{"formula": "Mn2NbV3O12", "sg": "C2/m", "xc": "r²SCAN+U", "magnetic polarization J [T]": 0.55}
{"formula": "Ba4Ta3VO12", "sg": "#229", "xc": "r²SCAN+U", "magnetic polarization J [T]": 0.085, "spin polarization at the Fermi level [%]": -100}
{"formula": "Ca2MnIrO6", "sg": "#12", "xc": "r²SCAN+U", "magnetic polarization J [T]": 0.21, "spin polarization at the Fermi level [%]": 100}
{"formula": "C26H30Co2N16O6", "sg": "P-1", "xc": "r²SCAN+rVV10", "magnetic polarization J [T]": 0.091}
{"formula": "K2TlCeCl6", "sg": "#14", "xc": "r²SCAN+U", "magnetic polarization J [T]": 0.035}
{"formula": "GdPuSe2", "sg": "#166", "xc": "r²SCAN+rVV10", "magnetic polarization J [T]": 0.16, "spin polarization at the Fermi level [%]": -61}
{"formula": "V4MoRu3", "sg": "#47", "xc": "r2SCAN", "magnetic polarization J [T]": 0.15, "spin polarization at the Fermi level [%]": 64}
{"formula": "Ce2SbO2", "sg": "#139", "xc": "r2SCAN", "magnetic polarization J [T]": 0.17, "spin polarization at the Fermi level [%]": 78}
{"formula": "Mg14MnGa", "sg": "#38", "xc": "r2SCAN", "magnetic polarization J [T]": 0.14, "spin polarization at the Fermi level [%]": -15}
{"formula": "manganese monouranate", "sg": "#65", "xc": "r²SCAN+U", "magnetic polarization J [T]": 0.74}
{"formula": "MoFe3Pt4", "sg": "Pmma", "xc": "r2SCAN", "magnetic polarization J [T]": 0.97, "spin polarization at the Fermi level [%]": -30}
{"formula": "RbTl2PuI6", "sg": "R3", "xc": "r²SCAN+U", "magnetic polarization J [T]": 0.12}